Computed values

r2SCAN+rVV10 gives a shorted capacitor of polar (Pca21) HfO2 (001) between Zr(0001) electrodes (8 cation planes thick, hcp Zr strained to fit the film, abrupt single-domain model, polarization counted from cubic fluorite, planes counted from the interface that the polarization points away from) (remark: not checked against measurements; the electrode is strained by up to 7.1%; an electrode reconstructed) a DOS(EF) of cation plane 7 of 0.026 per eV per cation and a DOS(EF) of cation plane 8 of 0.24 per eV per cation.
r2SCAN+rVV10 gives the etch step *RuF3 + *F → RuF4(g) (the Ru is an adatom, and takes F from the terrace) on Ru(101̄0) with 1.1×10¹⁴ cm⁻² F adsorbed on the terrace (simulation cell with a 0.92 nm² cross-section parallel to the surface) (remark: r2SCAN+rVV10's magnetism here may be an artefact; the initial surface has a lower form) a zero-point correction to the activation barrier of -0.01 eV.
ωB97M-V/SMD//B3LYP-D4 gives solution-phase (water) hydrolytic cleavage of Ge-H in cluster GeH(SiH₃)₂-H representing SiGe, under acid with H₃O⁺ (adduct-free direct pathway, 1 M etchant, 3 added explicit waters) (remark: this method missed its lab check; the change with temperature is unreliable; ωB97M-V's barriers for Ge and SiGe are far above those from measured etch rates) a Gibbs energy of activation at 80 °C taken as the largest increase from the reactants or any preceding minimum of 158.2 kJ mol⁻¹, a log10(k_Eyring/s⁻¹) per bond at 80 °C with 1 mol/L etchant of -10.5, a Gibbs energy of activation at 160 °C taken as the largest increase from the reactants or any preceding minimum of 172.3 kJ mol⁻¹ and a log10(k_Eyring/s⁻¹) per bond at 160 °C with 1 mol/L etchant of -7.8.
r2SCAN-D4//ωB97X-D3(BJ) predicts that the protonolysis reaction WOCl₄(g) + HBr(g) → WOBrCl₃(g) + HCl(g) (remark: the same calculation in ωB97M-V missed its lab check on activation energies) has an enthalpic barrier at 298 K from infinitely separated reactants along the singlet reaction path of 28.3 kJ mol⁻¹.
optB86b-vdW on r2SCAN geometries gives Hf migration by the vacancy mechanism in RuTi in Pm-3m (starting from Hf on Ru's site and a vacancy of Ru, whose lowest pair has Hf moved to Ti's site) (remark: the same calculation in r2SCAN missed its lab check; a structure wasn't relaxed in its final electronic state; may not be converged with the cell's size; an upper bound) an activation energy of diffusion at a fixed vacancy concentration of 3.63 eV.
DD-PBE0 on HSE06 geometries predicts that W on Hf's site next to interstitial O in monoclinic HfO2 in P21/c (charge -1, spin 1/2, about C1 symmetry, nucleus: W with 8 O at 1.96 to 2.33 Å, part of the defect and with the most spin) has a site spin magnetisation (Voronoi-cell integration) of 0.767 electrons.
r2SCAN ΔSCF predicts that an O atom (neighbours Zn at 1.88 Å (which has 4 O), Zn at 1.91 Å (4 O), Zn at 1.93 Å (4 O); 2.98 Å from the defect) at an O vacancy (charge 0; the missing O was bonded to 2 In, 1 Ga and 1 Zn; nearest metals In at 2.3 Å, In at 2.4 Å, Zn at 2.5 Å, Ga at 3.0 Å and Zn at 3.2 Å) in amorphous In-Ga-Zn oxide (In:Ga:Zn = 2:1:3) (remark: not checked against measurements; a learned potential made the glass) has an O 1s binding energy relative to the average for oxygen in the defect-free film of -0.67 eV.
HSE06 ΔSCF on r2SCAN+rVV10 geometries predicts that an F atom (in C5H3F6O2; bonded to C; one of 6 alike) of reacted hexafluoroacetylacetone (enol) (turned into C5H3F6O2 (with H from the slab, on Si)) on H–Si(110) (one Si–H bond per top-layer atom) (θ = 0.80 nm⁻²) (remark: not checked against measurements; other products may be lower) has a core-level F 1s binding-energy shift relative to F bonded to C in gaseous Hhfac, a mean over 6 such atoms of -1.51 eV.
DFT (PBEsol) predicts that an interstitial nickel atom in cuprous oxide in Pn3̄m (at the global minimum of its migration energy profile) (remark: a rival form or path lies close; not checked against measurements) has a minimum principal component of the elastic dipole tensor for q = 0 (positive = expansive) of -2.1 eV, an intermediate eigenvalue of the elastic dipole tensor in charge state 0 (positive for lattice expansion) of -0.5 eV and a maximum eigenvalue of the elastic dipole tensor Pij for q = 0 (positive = expansive) of 3.3 eV.
r2SCAN+rVV10 gives the band of the bend of OH bonded to Hf and Zr (mixed with the Zr-O stretch of OH bonded to Hf and Zr; the 3rd highest in wavenumber of 3 such; one mode per cell) at the reacting site after the step Zr-O-H* + HfCl4 → Zr-O-HfCl3* + HCl (earlier: ZrCl4 binds at O-H and loses Cl as HCl, then H2O replaces the grafted group's Cl with OH, releasing HCl (three times)) on OH-terminated α-cristobalite SiO₂(101) with 4.9 single Si-OH groups per nm² (cell covering 1.6 square nanometres) (remark: not checked against measurements; the product may have lower forms) an out-of-plane IR intensity per cell of 66 km/mol.
r2SCAN with a full core hole gives an O atom (neighbours In at 2.07 Å (which has 5 O), In at 2.08 Å (5 O), In at 2.11 Å (6 O)) in amorphous ternary oxide containing indium and gallium in a mole ratio of 2 to 1 (sample 6, generated by quenching, no defect introduced, smeared by 1 eV, energy axis anchored to the peak position measured for ZnO) (remark: not checked against measurements; a learned potential made the glass) an O K-edge XAS peak cross-section (1st of 5 peaks) of 1.27 Mb, an O K-edge XANES peak height (absolute cross section, 2nd of 5 peaks) of 0.53 Mb, a photoabsorption cross-section σ at the 3rd of 5 O K-edge peaks of 0.67 Mb, an absolute height of the 4th of 5 oxygen K-edge XAS peaks of 0.44 Mb and an absolute height of the 5th of 5 oxygen K-edge XAS peaks of 0.46 Mb.
r2SCAN meta-GGA predicts that a Ga atom (bonded to 4 O; 3.25 Å from the defect) at an O vacancy (charge +2; the missing O was bonded to 2 In and 1 Ga; nearest metals Ga at 2.0 Å, In at 2.4 Å, In at 2.4 Å, Zn at 3.1 Å and Ga at 3.3 Å) in a-InGaZnO (In:Ga:Zn = 2:1:2) (remark: not checked against measurements; a learned potential made the glass; without the cell's charged background, about 0.2 eV higher per unit of positive charge; with the core hole its sign may differ) has an initial-state Ga 1s binding energy relative to the average for gallium in the defect-free film of 0.64 eV and a ΔEB(Ga 1s, initial state) with respect to the same site in the defect-free cell of 0.17 eV.
rev-vdW-DF2//r2SCAN+rVV10 predicts that MoCl₅(ads) on freestanding ML-WS₂ (adsorbed as the whole molecule, 0.72 per square nanometre) (remark: not checked against measurements; the gap nearly closes, so it's sensitive to the cell and method) has an adsorption energy, defined as E(adsorbate/surface) − E(surface) − E(free adsorbate) of -0.48 eV.
transition-state theory on r2SCAN+rVV10 predicts that the reaction Al-N + H2S → Al-SH + H-N of one molecule with one Al-N bond in vitreous AlN (for one 1.84 Å bond chosen for a low-energy transition state, attacked Al bonded to 4 N, leaving N bonded to 4 Al at 87°, 119° and 125° to that bond) (remark: not checked against measurements; a learned potential made the glass; other bonds change too; the attacked bond doesn't fully break; no tunnelling or back reaction) has a common logarithm of the preexponential factor A in s⁻¹ (T = 25 °C, zero-point contribution included) of 13.9, a common logarithm of the preexponential factor A in s⁻¹ (T = 400 °C, zero-point contribution included) of 13.5 and a common logarithm of the preexponential factor A in s⁻¹ (T = 900 °C, zero-point contribution included) of 13.4.
harmonic transition-state theory on optB88-vdW//rev-vdW-DF2 gives the reaction Ti(CH3)Cl3* → TiCl3* + CH3* on Si/Ti-terminated Ti5Si3(0001) (remark: the same calculation in rev-vdW-DF2 missed its lab check on barriers; a stray imaginary mode, so a lower structure may lie near; the program warned about an electronic state; it probably has a faster way to split) a log10 of the fraction of gas-phase collisions with the surface that lead to reaction at 300 °C of 0.0.
PBEsol + Landauer transport gives Mo solute at the Σ9 (221)[11̄0] STGB in fcc Ir (dopant on Ir site, 2.25 dopant atoms/nm²) (remark: the same calculation in r2SCAN missed its lab check on pure metals' clean boundaries; may not be converged) a solute-induced increase in specific grain boundary resistance of 0.107 fΩ m², a resistance–area product (RA) of 0.717 fΩ m², a mean electron reflection probability of 58.6 % and a Landauer conductance per unit area of 0.8180 ×10¹⁵ S/m².